First-principles data

With hybrid DFT (HSE06), we obtain for ScB3N4 (Amm2) (Imm2 site ordering) (remark: doubtful: a label or description may not fit the structure that was computed) an extinction coefficient at 193 nm of 0.938.
With DFT (PBEsol), we obtain for SrHfSe3 (Amm2) an extinction coefficient at 193 nm of 2.134.
With DFT (PBEsol), we obtain for Fr4CuBr3 (Cmmm) an extinction coefficient at 193 nm of 0.573.
With DFT (PBEsol), we obtain for ordered Cd0.25Zn0.75O (R-3m) an extinction coefficient at 193 nm of 0.853.
With DFT (PBEsol), we obtain for CaSiF6 (R-3) an extinction coefficient at 193 nm of 0.000.
Calculations on Rb2TlCl5 (I4mm) with AM05 yield an extinction coefficient at 193 nm of 0.211 and a directionally averaged long-wavelength refractive index of 1.646.
Calculations on BiAlCl6 (R-3) with DFT (r2SCAN) (remark: doubtful: two programs disagree under PBEsol) yield an extinction coefficient at 193 nm of 0.836.
With DFT (PBEsol), we obtain for CsSrBi (P4/nmm) an extinction coefficient at 193 nm of 0.932.
Calculations on CsLi3Ta4S12 (Im-3) with DFT (PBEsol) yield an extinction coefficient at 193 nm of 1.053.
Calculations on NaCdF3 (Pm-3m) with PBEsol+D3(BJ) yield an extinction coefficient at 193 nm of 0.449.
With hybrid DFT (HSE06), we obtain for InAl4As4Sb (I-4m2) (pressure: 8 GPa) (remark: doubtful) an extinction coefficient at 193 nm of 2.875.
With DFT (PBEsol), we obtain for HgZnSSe (P63mc) an extinction coefficient at 193 nm of 1.704.